- 4H-SiC in P63mc, P on C's site next to P on Si's site, 4H polytype, charge +1, spin 1/2, on the hexagonal site of C and the quasi-cubic site of Si, about Cs symmetry: PBEsol on HSE06 geometries (remark: this charge is never the stable one) total spin population on the C atoms 0.28 electrons, total spin population on the P atoms 0.29 electrons, total spin population on the Si atoms 0.43 electrons